We ran binary-encounter-Bethe (BEB) theory on Hartree-Fock orbitals with an ωB97M-V threshold on gaseous SnOF (name: fluorooxotin) (remark: not checked against measurements) and found that its electron-impact TICS at 100 eV is 5.51 Å², its electron-impact TICS at 200 eV is 4.64 Å², its electron-impact TICS at 500 eV is 2.87 Å² and its electron-impact TICS at 1000 eV is 1.78 Å².
We ran binary-encounter-Bethe (BEB) theory on Hartree-Fock orbitals with an ωB97M-V threshold on gaseous Si(OH)(OMe)3 (name: hydroxytrimethoxysilane) (remark: not checked against measurements) and found that its electron-impact TICS at 100 eV is 16.6 Å², its electron-impact TICS at 200 eV is 13.9 Å², its electron-impact TICS at 500 eV is 8.48 Å² and its electron-impact TICS at 1000 eV is 5.22 Å².
We ran binary-encounter-Bethe (BEB) theory on Hartree-Fock orbitals with an ωB97M-V threshold on gaseous HfCl2(OH)2 (name: dichlorodihydroxohafnium) (remark: not checked against measurements; Hartree-Fock's electronic state may differ from DFT's) and found that its electron-impact TICS at 100 eV is 12.8 Å², its electron-impact TICS at 200 eV is 10.4 Å², its electron-impact TICS at 500 eV is 6.23 Å² and its electron-impact TICS at 1000 eV is 3.81 Å².
When gaseous SiFCl2Br (name: bromodichlorofluorosilane) is calculated with binary-encounter-Bethe (BEB) theory on Hartree-Fock orbitals with an ωB97M-V threshold (remark: not checked against measurements), the electron-impact TICS at 100 eV is 12.0 Å², the electron-impact TICS at 200 eV is 9.53 Å², the electron-impact TICS at 500 eV is 5.59 Å² and the electron-impact TICS at 1000 eV is 3.38 Å².
When gaseous IrCl2 (name: iridium dichloride) is calculated with binary-encounter-Bethe (BEB) theory on Hartree-Fock orbitals with an ωB97M-V threshold (remark: not checked against measurements; Hartree-Fock's electronic state may differ from DFT's), the electron-impact TICS at 100 eV is 10.4 Å², the electron-impact TICS at 200 eV is 8.32 Å², the electron-impact TICS at 500 eV is 4.91 Å² and the electron-impact TICS at 1000 eV is 2.99 Å².
When gaseous Si(GeH3)Cl3 (name: trichloro(germyl)silane) is calculated with binary-encounter-Bethe (BEB) theory on Hartree-Fock orbitals with an ωB97M-V threshold (remark: not checked against measurements), the electron-impact TICS at 100 eV is 15.0 Å², the electron-impact TICS at 200 eV is 11.5 Å², the electron-impact TICS at 500 eV is 6.49 Å² and the electron-impact TICS at 1000 eV is 3.87 Å².
We ran binary-encounter-Bethe (BEB) theory on Hartree-Fock orbitals with an ωB97M-V threshold on gaseous ZrCl4(AsH3) (name: (arsine)tetrachlorozirconium) (remark: not checked against measurements; Hartree-Fock's electronic state may differ from DFT's) and found that its electron-impact TICS at 100 eV is 19.3 Å², its electron-impact TICS at 200 eV is 15.0 Å², its electron-impact TICS at 500 eV is 8.58 Å² and its electron-impact TICS at 1000 eV is 5.15 Å².
When gaseous PbCl2 (name: lead dichloride) is calculated with binary-encounter-Bethe (BEB) theory on Hartree-Fock orbitals with an ωB97M-V threshold (remark: not checked against measurements; too low, as an outer core shell is left out), the electron-impact TICS at 100 eV is 9.80 Å², the electron-impact TICS at 200 eV is 7.33 Å², the electron-impact TICS at 500 eV is 4.10 Å² and the electron-impact TICS at 1000 eV is 2.43 Å².
We ran binary-encounter-Bethe (BEB) theory on Hartree-Fock orbitals with an ωB97M-V threshold on gaseous Al(SiCl3)Cl2 (name: dichloro(trichlorosilyl)aluminium) (remark: not checked against measurements) and found that its electron-impact TICS at 100 eV is 18.8 Å², its electron-impact TICS at 200 eV is 14.5 Å², its electron-impact TICS at 500 eV is 8.26 Å² and its electron-impact TICS at 1000 eV is 4.94 Å².
When gaseous YFCl2 (name: dichlorofluoroyttrium) is calculated with binary-encounter-Bethe (BEB) theory on Hartree-Fock orbitals with an ωB97M-V threshold (remark: not checked against measurements; Hartree-Fock's electronic state may differ from DFT's), the electron-impact TICS at 100 eV is 10.5 Å², the electron-impact TICS at 200 eV is 8.47 Å², the electron-impact TICS at 500 eV is 5.04 Å² and the electron-impact TICS at 1000 eV is 3.08 Å².
When gaseous CuBr2 (name: copper dibromide) is calculated with binary-encounter-Bethe (BEB) theory on Hartree-Fock orbitals with an ωB97M-V threshold (remark: not checked against measurements; Hartree-Fock's electronic state may differ from DFT's), the electron-impact TICS at 100 eV is 10.3 Å², the electron-impact TICS at 200 eV is 8.06 Å², the electron-impact TICS at 500 eV is 4.80 Å² and the electron-impact TICS at 1000 eV is 2.97 Å².
We ran binary-encounter-Bethe (BEB) theory on Hartree-Fock orbitals with an ωB97M-V threshold on gaseous B(SiCl3)Cl2 (name: dichloro(trichlorosilyl)borane) (remark: not checked against measurements) and found that its electron-impact TICS at 100 eV is 17.9 Å², its electron-impact TICS at 200 eV is 13.9 Å², its electron-impact TICS at 500 eV is 7.99 Å² and its electron-impact TICS at 1000 eV is 4.80 Å².
When gaseous GeCl(OH)3 (name: chlorotrihydroxygermane) is calculated with binary-encounter-Bethe (BEB) theory on Hartree-Fock orbitals with an ωB97M-V threshold (remark: not checked against measurements), the electron-impact TICS at 100 eV is 10.4 Å², the electron-impact TICS at 200 eV is 8.70 Å², the electron-impact TICS at 500 eV is 5.30 Å² and the electron-impact TICS at 1000 eV is 3.26 Å².
We ran binary-encounter-Bethe (BEB) theory on Hartree-Fock orbitals with an ωB97M-V threshold on gaseous GeF4(NHMe2) (name: (dimethylamine)tetrafluorogermanium) (remark: not checked against measurements) and found that its electron-impact TICS at 100 eV is 12.9 Å², its electron-impact TICS at 200 eV is 11.4 Å², its electron-impact TICS at 500 eV is 7.29 Å² and its electron-impact TICS at 1000 eV is 4.57 Å².
We ran binary-encounter-Bethe (BEB) theory on Hartree-Fock orbitals with an ωB97M-V threshold on gaseous ReO3Me (name: methyltrioxorhenium) (remark: not checked against measurements; Hartree-Fock's electronic state may differ from DFT's) and found that its electron-impact TICS at 100 eV is 9.93 Å², its electron-impact TICS at 200 eV is 8.57 Å², its electron-impact TICS at 500 eV is 5.37 Å² and its electron-impact TICS at 1000 eV is 3.35 Å².
When gaseous MnOBr (name: bromooxomanganese) is calculated with binary-encounter-Bethe (BEB) theory on Hartree-Fock orbitals with an ωB97M-V threshold (remark: not checked against measurements; its ionization threshold is unsure; Hartree-Fock's electronic state may differ from DFT's; spin-contaminated), the electron-impact TICS at 100 eV is 8.07 Å², the electron-impact TICS at 200 eV is 6.59 Å², the electron-impact TICS at 500 eV is 4.04 Å² and the electron-impact TICS at 1000 eV is 2.50 Å².